{"formula": "cubic LiHfIrGe", "sg": "F-43m", "xc": "MACE-MPA-0 (machine-learned potential)", "shear modulus (VRH average) [GPa]": 69.28, "E_VRH [GPa]": 186.7, "elastic stiffness c11 [GPa]": 242.9, "elastic stiffness c12 [GPa]": 184.7, "elastic stiffness c44 [GPa]": 122.2, "ν_VRH": 0.347}